{"formula": "AgHg₂GaTe₄ (silver mercury gallium telluride)", "sg": "I-42m", "case": "(001) biaxial strain, ε = +2.4%", "xc": "HSE06", "calculated bandgap [eV]": 0.45}
{"formula": "cubic perovskite KTaO₃", "case": "shear strain of +1.2% between the [001] and [110] directions", "xc": "PBEsol", "remark": "without LO-TO splitting", "highest optical phonon frequency at Γ [cm^-1]": 533, "lab value": "unstrained KTaO3 (cubic perovskite, Pm-3m): highest zone-centre phonon = 838 cm⁻¹ (295 K, infrared reflectance)"}
{"formula": "ordered In₀.₂Al₀.₈N", "sg": "Imm2", "case": "(001) biaxial strain, ε = -2%", "xc": "r2SCAN", "remark": "without LO-TO splitting", "highest optical phonon frequency at Γ [cm^-1]": 814}
{"formula": "BaOs2O6", "sg": "P-31m", "xc": "HSE12", "min. optical phonon freq. at Γ (imag. as negative) [cm^-1]": -192.2}